Simulation summary

Compound  Symmetry  Theory  Result  measured
tetragonal Gd₄PbSb₂  I4̄2d  r2SCAN+rVV10  density 8.89 g/cm³; energy above competing phases 5 meV/atom; cohesive energy 4.76 eV/atom; states at Fermi level 0.43 per eV per atom  -
rhombohedral BiGdS₃  R3c  r2SCAN  density 5.70 g/cm³; energy above competing phases 38 meV/atom; cohesive energy 4.39 eV/atom  -
L12 ScAl3  Pm-3m  r2SCAN+rVV10  density 3.08 g/cm³; cohesive energy 4.35 eV/atom; states at Fermi level 0.296 per eV per atom  density 3.032 g/cm³ (X-ray density)
hexagonal In₅Ir₂  P6₃/mmc  r2SCAN  density 11.30 g/cm³; energy above competing phases 62 meV/atom; cohesive energy 3.95 eV/atom; states at Fermi level 0.11 per eV per atom  -
hexagonal Al₄C₄Sn  P6₃mc  r2SCAN  density 4.06 g/cm³; energy above competing phases 215 meV/atom; cohesive energy 5.30 eV/atom  -
Sr16Sc31InO64  Cm  r2SCAN  density 4.63 g/cm³; energy above competing phases 33 meV/atom; cohesive energy 6.59 eV/atom  -
corundum-type gallium oxide  -  r2SCAN+U  density 6.46 g/cm³; energy above competing phases 18 meV/atom  density 6.44 g/cm³ (corundum, calculated from unit cell)
Li2C2N8·2H2O  P-1  r2SCAN+D4  density 1.73 g/cm³; energy above competing phases 184 meV/atom  -
rhombohedral Cs₄P₂Zn  R3̄m  r2SCAN  density 3.62 g/cm³; energy above competing phases -119 meV/atom; cohesive energy 2.09 eV/atom  -
defect chalcopyrite zinc thiogallate  -  r2SCAN  density 3.77 g/cm³; energy above competing phases -30 meV/atom; cohesive energy 3.60 eV/atom  density 3.8 g/cm³ (thiogallate)
Ba3Sr4O7  R-3m  r2SCAN+rVV10  density 5.57 g/cm³; energy above competing phases 22 meV/atom; cohesive energy 5.39 eV/atom  -
Ba3N  P63/mcm  r2SCAN+rVV10  density 3.95 g/cm³; energy above competing phases -5 meV/atom; cohesive energy 3.35 eV/atom; states at Fermi level 0.68 per eV per atom  -
MgB12C2  Imma  r2SCAN+rVV10  density 2.73 g/cm³; energy above competing phases -40 meV/atom; cohesive energy 6.39 eV/atom  -
Ca2AsI  R-3m  r2SCAN+rVV10  density 3.85 g/cm³; energy above competing phases -42 meV/atom; cohesive energy 3.89 eV/atom  -
tetragonal InZn₂Zr₂  P4/mbm  r2SCAN  density 7.49 g/cm³; energy above competing phases 47 meV/atom; cohesive energy 3.71 eV/atom; states at Fermi level 0.43 per eV per atom  -
Sr5Au2O8  I4/mmm  r2SCAN  density 7.07 g/cm³; energy above competing phases -32 meV/atom; cohesive energy 4.77 eV/atom  -
MgBeSn2P4  I-4  r2SCAN  density 3.67 g/cm³; energy above competing phases 30 meV/atom; cohesive energy 3.52 eV/atom  -
Sr3Lu4O9  R3  r2SCAN  density 7.50 g/cm³; energy above competing phases 53 meV/atom; cohesive energy 6.52 eV/atom  -
monoclinic potassium orthosilicate  P2₁/c  r2SCAN+rVV10  density 2.69 g/cm³; energy above competing phases -44 meV/atom; cohesive energy 4.47 eV/atom  -
monoclinic GeLa₂Pd₂  C2/c  r2SCAN  density 8.27 g/cm³; energy above competing phases 41 meV/atom; cohesive energy 4.90 eV/atom; states at Fermi level 0.24 per eV per atom  -
tetragonal Ni₄Os₃  I4/mmm  r2SCAN  density 15.75 g/cm³; energy above competing phases 171 meV/atom; cohesive energy 5.97 eV/atom; states at Fermi level 0.91 per eV per atom  -
tetragonal Ag₂S₄SiSr  I4̄2m  r2SCAN  density 4.35 g/cm³; energy above competing phases -13 meV/atom; cohesive energy 4.02 eV/atom  density 4.379 g/cm³ (tetragonal, X-ray density)
Y4Mo4O11  Pbam  r2SCAN+rVV10  density 6.41 g/cm³; energy above competing phases -48 meV/atom; cohesive energy 6.84 eV/atom  -
orthorhombic CaSiSr  Pnma  r2SCAN  density 2.85 g/cm³; energy above competing phases -20 meV/atom; cohesive energy 3.40 eV/atom  -
tetragonal GdSiTa  P4/nmm  r2SCAN  density 9.64 g/cm³; energy above competing phases -21 meV/atom; cohesive energy 6.19 eV/atom; states at Fermi level 0.25 per eV per atom  -
tetragonal S₄SnTl₂Zn  I4̄2m  r2SCAN+rVV10  density 6.16 g/cm³; energy above competing phases 30 meV/atom; cohesive energy 3.37 eV/atom  -
monoclinic CoSi₂Ta₂  C2/m  LDA  density 11.73 g/cm³; energy above competing phases 43 meV/atom; states at Fermi level 0.45 per eV per atom  -
tetragonal AgAlHg₂Te₄  I4̄2m  r2SCAN  density 6.59 g/cm³; energy above competing phases 2 meV/atom; cohesive energy 2.37 eV/atom  -
tetragonal ordered Mg₀.₇₅Hg₀.₂₅Te  I4̄2m  r2SCAN  density 4.76 g/cm³; energy above competing phases 10 meV/atom; cohesive energy 2.67 eV/atom  -
monoclinic N₆Ta₃Y  P2₁/m  PBEsol  density 10.64 g/cm³; energy above competing phases 60 meV/atom  -
triclinic ordered Ge₀.₃₁₂₅Si₀.₆₈₇₅  P1  r2SCAN  density 3.34 g/cm³; energy above competing phases 7 meV/atom; cohesive energy 4.41 eV/atom  -
orthorhombic GeMg₂Pt₅  Cmmm  r2SCAN  density 15.12 g/cm³; energy above competing phases 8 meV/atom; cohesive energy 5.20 eV/atom; states at Fermi level 0.16 per eV per atom  -